Calculated properties

Within r2SCAN, neutral V_Al (site 2 of 2) in rhombohedral Al2Ga6P5Sb3 [R3m] (48-atom host supercell) is found to have an average displacement of first-nearest-neighbor atoms away from the defect site of -0.336 Å and a largest displacement of a host atom of 0.391 Å.
Within PBEsol, a neutral Ga vacancy (site 4 of 4) in ScGa4Al3N8 [Cm] (32-atom cell, from the pure elements) is found to have a ΔE_f of 7.65 eV.
monoclinic Fe4Ni2Pt3 [C2/m] was studied in PBEsol+DMFT, where its maximum long-time d-shell magnetic moment in the paramagnetic phase equals 2.419 Bohr magnetons and its largest unscreened (instantaneous) d-shell local moment equals 2.710 Bohr magnetons.
the tetragonal Ag4Cu3 (1 0 1) surface [I4/mmm] (8.4 Å thick layer) was studied in SCAN+rVV10, where its work function Φ equals 4.36 eV.
Within HSE12s, a (001) thin film of Pd8PtSn2 (slab thickness of about 12 Å, indexed in the ordered cell, Pd atoms nearest the surface replaced with Ni) is found to have a theoretical band-gap energy of 0.00 eV.
Within r2SCAN, the orthorhombic CaCoGa4 (0 0 1) surface [Pmma] (13.5 Å thick layer) is found to have a surface energy σ of 1.01 J m-2.
Ru4IrCo9 [P3m1] was studied in PBEsol, where its a-axis lattice constant equals 2.593 Å and its unit-cell parameter c equals 28.07 Å.
Within r2SCAN+rVV10, tetragonal AgCu2I4 [I-4] is found to have an electronic density of states near the Fermi level (within about 0.4 eV) of 0.712 states/eV per atom.